Computed values

* c-elemental silicon, interstitial Sc (Sc_i), charge +2, spin 1/2, about C3v symmetry, nucleus: Sc with 10 Si at 2.49 to 2.83 Å, part of the defect and with the most spin: PBEsol on HSE06 geometries site spin magnetisation (Voronoi-cell integration) 0.214 electrons